First-principles data

Crystal & Space group & Method & Remark & Result \\
\hline
In$_2$Ga$_3$AlP$_6$ & Cm & GFN1-xTB (tight binding) & - & arithmetic mean of the Voigt and Reuss shear moduli 34.52 GPa; polycrystalline Young's modulus (Hill) 89.16 GPa \\
antiperovskite Sr$_3$PbO & - & DFT-PBEsol & doubtful & arithmetic mean of the Voigt and Reuss shear moduli 35.04 GPa; polycrystalline Young's modulus (Hill) 84.09 GPa; c$_{11}$ 85.00 GPa; c$_{12}$ 27.60 GPa; c$_{44}$ 40.03 GPa; Poisson's ratio (Voigt–Reuss–Hill average) 0.200 \\
CoCu$_2$ & C2/m & MACE-MPA-0 (machine-learned potential) & - & arithmetic mean of the Voigt and Reuss shear moduli 64.74 GPa; polycrystalline Young's modulus (Hill) 169.6 GPa; Poisson's ratio (Voigt–Reuss–Hill average) 0.310; longitudinal sound speed in the polycrystalline material 5.159 km s⁻¹; transverse elastic wave velocity in the polycrystal 2.708 km s⁻¹; Debye temperature (elastic) 397.6 K \\
ScTaPd$_2$Sn$_2$ & R3m & DFT-PBE & - & arithmetic mean of the Voigt and Reuss shear moduli 53.38 GPa; polycrystalline Young's modulus (Hill) 139.3 GPa; c$_{11}$ 197.3 GPa; c$_{12}$ 85.97 GPa; c$_{13}$ 76.87 GPa \\
Cu3In2AlO6 & C2/m & DFT-PBE & - & arithmetic mean of the Voigt and Reuss shear moduli 45.69 GPa; polycrystalline Young's modulus (Hill) 123.4 GPa; Poisson's ratio (Voigt–Reuss–Hill average) 0.350; longitudinal sound speed in the polycrystalline material 5.805 km s⁻¹; transverse elastic wave velocity in the polycrystal 2.785 km s⁻¹ \\
NaLiSi$_4$N$_6$ & Cm & PET-OMat-S (machine-learned potential) & - & arithmetic mean of the Voigt and Reuss shear moduli 118.6 GPa; polycrystalline Young's modulus (Hill) 287.7 GPa; largest normal-mode wavenumber at the simulation cell's Brillouin-zone center 1116 1/cm; alloy formation enthalpy from the Cmc21 parent compounds NaSi$_2$N$_3$ and LiSi$_2$N$_3$ 11.68 meV atom⁻¹; Poisson's ratio (Voigt–Reuss–Hill average) 0.213; longitudinal sound speed in the polycrystalline material 10.39 km s⁻¹ \\
Ge3SnSi2N8 & Pm & PET-MAD-S 1.6 (machine-learned potential) & - & arithmetic mean of the Voigt and Reuss shear moduli 79.81 GPa; polycrystalline Young's modulus (Hill) 209.7 GPa; largest normal-mode wavenumber at the simulation cell's Brillouin-zone center 1006 1/cm; alloy formation enthalpy from the P$\bar{6}$ parent compounds Ge$_3$Si$_3$N$_8$ and Ge$_3$Sn$_3$N$_8$ 59.38 meV atom⁻¹ \\
Mg$_2$SnGeO$_6$ & R3 & MACE-MPA-0 (machine-learned potential) & - & arithmetic mean of the Voigt and Reuss shear moduli 85.04 GPa; polycrystalline Young's modulus (Hill) 216.2 GPa; largest normal-mode wavenumber at the simulation cell's Brillouin-zone center 638.4 1/cm; alloy formation enthalpy from the R32 parent compounds MgGeO$_3$ and MgSnO$_3$ 4.943 meV atom⁻¹; Poisson's ratio (Voigt–Reuss–Hill average) 0.271; longitudinal sound speed in the polycrystalline material 7.246 km s⁻¹ \\